Calculated properties

## bare wurtzite ZnO(101̄0), recoil ejection of Zn from the surface, T = 0 K, cell area A = 1.34 nm², E_recoil = 9.847 eV, outward and ⊥ surface, Zn bound to 3 substrate O atoms, height −0.34 Å relative to the topmost atom, single trajectory
r2SCAN molecular dynamics results
force pulling the Zn back (at 9.73 fs): 2.44 eV/Å
force pulling the Zn back (at 20.5 fs): 3.90 eV/Å
force pulling the Zn back (at 32.82 fs): 4.24 eV/Å
force pulling the Zn back (at 45.03 fs): 2.63 eV/Å
force pulling the Zn back (at 62.19 fs): 2.28 eV/Å
force pulling the Zn back (at 83.18 fs): 2.03 eV/Å